formula  symmetry  system  theory  result
Cd5STe4  R-3m, rhombohedral  -  WC  DOS within ~0.2 eV of E_F 0.378 states/eV per atom
TaOsAgO6  P312, trigonal  -2% biaxial strain in the (0001) plane  LDA  DOS within ~0.2 eV of E_F 0.589 states/eV per atom; near-E_F spin polarization 6.38 %; highest spin moment of any atom 0.766 μB
MnRuRhGe  F-43m, cubic  -2% biaxial strain in the (001) plane  PBEsol  DOS within ~0.2 eV of E_F 0.577 states/eV per atom; mean Fermi velocity ⟨v_F⟩ 2.338 10⁵ m/s; near-E_F spin polarization 93.61 %; highest spin moment of any atom 3.294 μB; spin-orbit-induced magnetic anisotropy energy (positive for an easy axis) 0.031 meV/atom; magnetocrystalline anisotropy energy per unit volume (positive values favor an easy axis) 0.378 MJ/m³
Pt2ZrS3Te3  P3m1  -  HSE06  DOS within ~0.2 eV of E_F 0.159 states/eV per atom
Ba3Sb2Si2  Immm, orthorhombic  -  r2SCAN  DOS within ~0.2 eV of E_F 0.536 states/eV per atom
CaCu6Si2  P4/mmm  -  BLYP  DOS within ~0.2 eV of E_F 0.280 states/eV per atom
CrB-type YGe  -  -  vdW-DF3-opt1  DOS within ~0.2 eV of E_F 0.499 states/eV per atom; mean Fermi velocity ⟨v_F⟩ 4.673 10⁵ m/s
L12 Pt3Ge  Pm-3m, cubic  -  r²SCAN+SOC  DOS within ~0.2 eV of E_F 0.383 states/eV per atom